Computed values

At the r2SCAN meta-GGA level, NaHf4N5 (No. 71) shows a Wulff shape elongation of 1.13, a flatness of the Wulff construction of 1.07, a largest {hkl} Wulff area fraction of 51.6 %, a weighted surface energy of the Wulff shape of 1.44 J/m2, a formation energy E_f of 5 nm NPs of -1.583 eV per atom and a Wadell sphericity of the Wulff polyhedron of 0.84.
At the r²SCAN+rVV10 level, cryolite-type sodium hexafluorochromate(III) shows a Wulff shape elongation of 1.03, a flatness of the Wulff construction of 1.04, a largest {hkl} Wulff area fraction of 27 %, a weighted surface energy of the Wulff shape of 0.66 J/m2, a formation energy E_f of 5 nm NPs of -3.064 eV per atom and a Wadell sphericity of the Wulff polyhedron of 0.93.
At the r²SCAN+rVV10 level, La4Bi3Se (P2/c) shows a Wulff shape elongation of 1, a flatness of the Wulff construction of 1.01, a weighted surface energy of the Wulff shape of 0.638 J/m2, a formation energy E_f of 5 nm NPs of -1.329 eV per atom and a Wadell sphericity of the Wulff polyhedron of 0.81.
At the r2SCAN meta-GGA level, BaZnO2 (P3121) shows a Wulff shape elongation of 1, a flatness of the Wulff construction of 1.16, a largest {hkl} Wulff area fraction of 22 %, a weighted surface energy of the Wulff shape of 0.91 J/m2, a formation energy E_f of 5 nm NPs of -2.144 eV per atom and a Wadell sphericity of the Wulff polyhedron of 0.967.
According to r2SCAN meta-GGA, CrB4 (Pnnm) has a Wulff shape elongation of 1.19, a flatness of the Wulff construction of 1.22, a largest {hkl} Wulff area fraction of 48 %, a weighted surface energy of the Wulff shape of 2.96 J/m2, a formation energy E_f of 5 nm NPs of -0.093 eV per atom and a Wadell sphericity of the Wulff polyhedron of 0.90.
At the r2SCAN meta-GGA level, TaRhSi (No. 62) shows a Wulff shape elongation of 1.01, a flatness of the Wulff construction of 1, a largest {hkl} Wulff area fraction of 44 %, a weighted surface energy of the Wulff shape of 2.56 J/m2 and a formation energy E_f of 5 nm NPs of -0.593 eV per atom.
At the r2SCAN meta-GGA level, Ba2InO3Br (P4/nmm) shows a Wulff shape elongation of 1, a flatness of the Wulff construction of 7.01, a largest {hkl} Wulff area fraction of 79 %, a weighted surface energy of the Wulff shape of 0.21 J/m2, a formation energy E_f of 5 nm NPs of -2.431 eV per atom and a Wadell sphericity of the Wulff polyhedron of 0.52.
At the r2SCAN meta-GGA level, Li5Hg6Ga (No. 65) shows a Wulff shape elongation of 1.04, a flatness of the Wulff construction of 1.047, a weighted surface energy of the Wulff shape of 0.52 J/m2, a formation energy E_f of 5 nm NPs of -0.234 eV per atom and a Wadell sphericity of the Wulff polyhedron of 0.93.
According to r2SCAN meta-GGA, Fe3Ir8 (No. 12) has a Wulff shape elongation of 1.02, a flatness of the Wulff construction of 1.01, a weighted surface energy of the Wulff shape of 2.44 J/m2, a formation energy E_f of 5 nm NPs of 0.181 eV per atom and a Wadell sphericity of the Wulff polyhedron of 0.91.
According to r2SCAN meta-GGA, Sc3NiC4 (No. 71) has a Wulff shape elongation of 1.08, a flatness of the Wulff construction of 1.16, a largest {hkl} Wulff area fraction of 78 %, a weighted surface energy of the Wulff shape of 1.651 J/m2, a formation energy E_f of 5 nm NPs of -0.389 eV per atom and a Wadell sphericity of the Wulff polyhedron of 0.90.
According to r2SCAN meta-GGA, Sc8N5 (R-3m) has a Wulff shape elongation of 1, a flatness of the Wulff construction of 1.191, a weighted surface energy of the Wulff shape of 1.45 J/m2, a formation energy E_f of 5 nm NPs of -1.483 eV per atom and a Wadell sphericity of the Wulff polyhedron of 0.87.
According to r²SCAN+D4, Ta2Mo2O11 (No. 166) has a Wulff shape elongation of 1, a flatness of the Wulff construction of 3.57, a largest {hkl} Wulff area fraction of 59 %, a weighted surface energy of the Wulff shape of 0.47 J/m2, a formation energy E_f of 5 nm NPs of -2.505 eV per atom and a Wadell sphericity of the Wulff polyhedron of 0.71.
At the r2SCAN meta-GGA level, Hf4NbN5 (No. 87) shows a Wulff shape elongation of 1, a flatness of the Wulff construction of 1.02, a weighted surface energy of the Wulff shape of 1.596 J/m2, a formation energy E_f of 5 nm NPs of -1.585 eV per atom and a Wadell sphericity of the Wulff polyhedron of 0.81.
At the r²SCAN+rVV10 level, BeP2 (beryllium diphosphide) (No. 15) shows a Wulff shape elongation of 1.01, a flatness of the Wulff construction of 1.13, a largest {hkl} Wulff area fraction of 42 %, a weighted surface energy of the Wulff shape of 1.14 J/m2, a formation energy E_f of 5 nm NPs of -0.253 eV per atom and a Wadell sphericity of the Wulff polyhedron of 0.91.
At the r2SCAN meta-GGA level, HfSe (No. 187) shows a Wulff shape elongation of 1, a flatness of the Wulff construction of 1.143, a largest {hkl} Wulff area fraction of 45 %, a weighted surface energy of the Wulff shape of 1.49 J/m2, a formation energy E_f of 5 nm NPs of -1.107 eV per atom and a Wadell sphericity of the Wulff polyhedron of 0.96.
According to r2SCAN meta-GGA, Ba3O (No. 67) has a Wulff shape elongation of 1.26, a flatness of the Wulff construction of 1.07, a largest {hkl} Wulff area fraction of 40 %, a weighted surface energy of the Wulff shape of 0.259 J/m2, a formation energy E_f of 5 nm NPs of -1.261 eV per atom and a Wadell sphericity of the Wulff polyhedron of 0.93.